DFT results

rock salt strontium monosulfide, uniaxial [001] strain of +1% by PBE => harmonic average of the effective mass of holes over crystal directions 0.524 m0, E_strain 0.901 meV/atom, uniaxial stress σ (positive in tension) 0.996 GPa
monoclinic LaYCu2O4 (P2/m) by rSCAN (remark: doubtful) => harmonic average of the effective mass of holes over crystal directions 1.957 m0
monoclinic Mg3BiAs (C2/m) by PBEsol (remark: doubtful: the gap is so narrow that the bands may be inverted) => harmonic average of the effective mass of holes over crystal directions 0.053 m0
cubic InB3N4 (P-43m) by PBEsol (remark: doubtful) => harmonic average of the effective mass of holes over crystal directions 1.014 m0
hexagonal boron nitride (P-6m2), -3% biaxial strain parallel to (0001) by optB88-vdW (remark: doubtful) => harmonic average of the effective mass of holes over crystal directions 0.890 m0
tetragonal ordered Sc0.5Al0.5N (P4/mmm), [110] axis strained by +3.6%, remaining dimensions unchanged by mBJ => harmonic average of the effective mass of holes over crystal directions 0.397 m0
trigonal zinc silicon nitride (P3m1), +1% biaxial strain parallel to (0001) by PBEsol => harmonic average of the effective mass of holes over crystal directions 0.610 m0, Hill shear modulus 92.67 GPa, aggregate Young's modulus Y (VRH) 236.3 GPa, elastic stiffness constant C11 304.6 GPa, elastic stiffness constant C12 116.9 GPa
aluminium nitride, -0.75% biaxial strain parallel to (0001) by AM05 => harmonic average of the effective mass of holes over crystal directions 0.645 m0, E_strain 1.661 meV/atom, mean in-plane stress (negative in compression) -3.456 GPa
antifluorite dilithium selenide by r2SCAN+D4 => harmonic average of the effective mass of holes over crystal directions 0.617 m0
trigonal TiSiC2 (P3m1), uniaxial [0001] strain of -1% by LDA => harmonic average of the effective mass of holes over crystal directions 0.291 m0, E_strain 0.394 meV/atom, uniaxial stress σ (positive in tension) -0.995 GPa
zinc telluride, -1% biaxial strain parallel to (110) by PBEsol => harmonic average of the effective mass of holes over crystal directions 0.188 m0, Hill shear modulus 24.22 GPa, aggregate Young's modulus Y (VRH) 63.32 GPa, E_strain 2.334 meV/atom, isotropic Poisson ratio (VRH) 0.307 [experimental value: unstrained ZnTe (F-43m): shear modulus = 23.5 GPa, Young's modulus = 61.1 GPa, Poisson's ratio = 0.3; unstrained ZnTe (zincblende, F-43m): hole mass = 0.65 m_e]
zinc blende carborundum, -0.5% biaxial strain parallel to (001) by PBE => harmonic average of the effective mass of holes over crystal directions 0.494 m0, E_strain 0.767 meV/atom, mean in-plane stress (negative in compression) -2.171 GPa [experimental value: unstrained SiC (3C, F-43m): hole mass = 0.45 m_e]
Ga3P2As (P3m1) by PBEsol => harmonic average of the effective mass of holes over crystal directions 0.165 m0, Hill shear modulus 49.51 GPa, aggregate Young's modulus Y (VRH) 122.8 GPa, elastic stiffness constant C11 153.3 GPa, elastic stiffness constant C12 46.16 GPa
spinel lithium orthomolybdate by RPBE (remark: doubtful) => harmonic average of the effective mass of holes over crystal directions 1.913 m0
trigonal BeAl2C2 (P-3m1) by WC => harmonic average of the effective mass of holes over crystal directions 0.519 m0
rock salt sodium bromide by PBEsol => harmonic average of the effective mass of holes over crystal directions 0.947 m0, Hill shear modulus 12.33 GPa, aggregate Young's modulus Y (VRH) 31.17 GPa, elastic stiffness constant C11 47.36 GPa, elastic stiffness constant C12 9.42 GPa [experimental value: shear modulus = 11.57 GPa (rock salt, 295 K, Hill average of single-crystal elastic constants, ultrasonic pulse), Young's modulus = 29 GPa, C11 = 40 GPa (cubic, single crystal, 298 K), C12 = 9.9 GPa]
hexagonal trilithium phosphide, +1% biaxial strain parallel to (11-20) by PBE+D3 => harmonic average of the effective mass of holes over crystal directions 0.634 m0, E_strain 0.965 meV/atom, mean in-plane stress (negative in compression) 1.067 GPa
cadmium(II) telluride, -2.4% biaxial strain parallel to (001) by PBE+D3(BJ)+SOC => harmonic average of the effective mass of holes over crystal directions 0.091 m0 [experimental value: unstrained CdTe (F-43m): hole mass = 0.72 m_e]
trigonal AlBNP (P3m1), uniaxial [11-20] strain of +0.5% by rSCAN => harmonic average of the effective mass of holes over crystal directions 0.374 m0
δ-HAlO2 (Pmn21), +3% biaxial strain parallel to (001) by r2SCAN+rVV10 (remark: doubtful) => harmonic average of the effective mass of holes over crystal directions 1.863 m0
trigonal CaMg2SbAs (P-3m1), 2:2 superlattice by PBEsol => harmonic average of the effective mass of holes over crystal directions 0.238 m0, Hill shear modulus 31.41 GPa, aggregate Young's modulus Y (VRH) 77.07 GPa, elastic stiffness constant C11 90.54 GPa, elastic stiffness constant C12 32.56 GPa, elastic stiffness constant C13 25.43 GPa
monoclinic Al3BN4 (Cm) by LDA => harmonic average of the effective mass of holes over crystal directions 0.825 m0
GeSi3 (P3m1), -0.8% biaxial strain in the (0001) plane by PBEsol (remark: doubtful: the gap is so narrow that the bands may be inverted) => harmonic average of the effective mass of holes over crystal directions 0.207 m0
tetragonal YGaN2 (P-4m2), -0.75% biaxial strain parallel to (110) by PBE => harmonic average of the effective mass of holes over crystal directions 1.373 m0